{"compound": "titanium tantalum vanadium carbide TiTaVC2", "space_group": "R3m", "method": "r²SCAN", "formation energy [eV per atom]": -0.7}
{"compound": "TiSiO4", "space_group": "I-4m2", "method": "PBEsol", "formation energy [eV per atom]": -2.9}
{"compound": "GeIn", "space_group": "Pm-3m", "method": "PET-OMAD-S (machine-learned potential)", "formation energy [eV per atom]": 0.2}
{"compound": "Al2GaNP2", "space_group": "P3m1", "method": "r²SCAN", "formation energy [eV per atom]": -0.6}
{"compound": "Hf3MoAl2N2", "space_group": "P3m1", "method": "PBEsol", "formation energy [eV per atom]": -0.9}
{"compound": "tantalum hafnium carbide Ta3HfC4", "space_group": "Pm-3m", "method": "PBE", "formation energy [eV per atom]": -0.8}
{"compound": "ZrRuPtSi2", "space_group": "I-4m2", "method": "PBE+SOC", "remark": "doubtful: it includes the strain energy of another functional's geometry", "formation energy [eV per atom]": -0.8}
{"compound": "VWGe4", "space_group": "P4/mmm", "method": "PBE", "formation energy [eV per atom]": 0.0}
{"compound": "scandium gallium nitride Sc2GaN3", "space_group": "I4/mmm", "method": "PET-OMAD-S (machine-learned potential)", "formation energy [eV per atom]": -1.4}
{"compound": "intermetallic Mo2RuCu", "space_group": "P4mm", "method": "PBEsol", "formation energy [eV per atom]": 0.2}
{"compound": "B2NP", "space_group": "P3m1", "method": "r²SCAN", "remark": "doubtful: it includes the strain energy of another functional's geometry", "formation energy [eV per atom]": -0.3}